Calculations on an ordered monolayer of the phosphonic acid C11H25O3P (R-PO(OH)2 → RPO3H* + H*, R = undecyl, H* on a surface anion) on adsorbate-free anatase TiO₂(101) (2.58 molecules per nm², 1 per cell) with rev-vdW-DF2 (remark: this kind of calculation missed its lab check; such tilts were far too large) yield a tilt of the tails from the surface normal of 64 degrees.
With rev-vdW-DF2, we obtain for an ordered monolayer of the phosphonic acid C12H27O3P (R-PO(OH)2 → RPO3H* + H*, R = dodecyl, H* on a surface anion) on bare monoclinic HfO2(-111) (2.29 molecules per nm², 1 per cell) (remark: this kind of calculation missed its lab check; such tilts were far too large; protons moved, so the layer isn't quite the equation's product) a tilt of the tails from the surface normal of 66 degrees.
With rev-vdW-DF2, we obtain for an ordered monolayer of the thiol C12H23F3S (R-SH → RS* + ½ H2, R = 12,12,12-trifluorododecyl) on adsorbate-free Cu(111) surface (3.04 molecules per nm², 1 per cell) (remark: this kind of calculation missed its lab check; without the metal adatoms that real thiolates bind; such tilts were far too large) a tilt of the tails from the surface normal of 59 degrees.
Calculations on an ordered monolayer of the alkyne C10H18 (R-C≡CH → RCC* + ½ H2, R = octyl) on bare Co(0001) (4.76 molecules per nm², 1 per cell) with rev-vdW-DF2 (remark: this kind of calculation missed its lab check; such tilts were far too large) yield a tilt of the tails from the surface normal of 37 degrees.
With rev-vdW-DF2, we obtain for an ordered monolayer of the phosphonic acid C4H11O3P (R-PO(OH)2 → RPO3* + H2, R = butyl) on clean TiN(100) (3.74 molecules per nm², 1 per cell) (remark: this kind of calculation missed its lab check; such tilts were far too large) a tilt of the tails from the surface normal of 47 degrees.
With rev-vdW-DF2, we obtain for an ordered monolayer of the sulfonic acid C18H38O3S (R-SO3H → RSO3* + H*, R = octadecyl, H* on a surface anion) on Al₂O₃(0001) (α phase, clean surface) (5.11 molecules per nm², 1 per cell) (remark: this kind of calculation missed its lab check; such tilts were far too large) a tilt of the tails from the surface normal of 26 degrees.
With rev-vdW-DF2, we obtain for an ordered monolayer of the phosphonic acid C6H6F9O3P (R-PO(OH)2 → RPO3H* + ½ H2, R = 1H,1H,2H,2H-perfluorohexyl) on adsorbate-free W(110) surface (3.54 molecules per nm², 1 per cell) (remark: this kind of calculation missed its lab check; such tilts were far too large) a tilt of the tails from the surface normal of 36 degrees.
Calculations on an ordered monolayer of the amine C4H11N (R-NH2 → RNH2*, R = butyl) on clean Cu₂O(111) (3.23 molecules per nm², 1 per cell) with rev-vdW-DF2 (remark: this kind of calculation missed its lab check; such tilts were far too large; a non-stoichiometric surface may be more stable; includes a rearrangement of the surface) yield a tilt of the tails from the surface normal of 60 degrees.
With rev-vdW-DF2, we obtain for an ordered monolayer of the thiol C11H22S (R-SH → RS* + H*, R = undec-10-enyl, H* on a surface anion) on unmodified WO₃(001) in the monoclinic phase (1.84 molecules per nm², 1 per cell) (remark: this kind of calculation missed its lab check; such tilts were far too large; protons moved, so the layer isn't quite the equation's product) a tilt of the tails from the surface normal of 71 degrees.
Calculations on an ordered monolayer of the thiol C18H38S (R-SH → RS* + ½ H2, R = octadecyl) on adsorbate-free Ir(111) surface (5.24 molecules per nm², 1 per cell) with rev-vdW-DF2 (remark: this kind of calculation missed its lab check; such tilts were far too large) yield a tilt of the tails from the surface normal of 9 degrees.
With rev-vdW-DF2, we obtain for an ordered monolayer of the phosphonic acid C18H39O3P (R-PO(OH)2 → RPO3* + H2, R = octadecyl) on adsorbate-free Mo(110) surface (4.77 molecules per nm², 1 per cell) (remark: this kind of calculation missed its lab check; such tilts were far too large) a tilt of the tails from the surface normal of 34 degrees.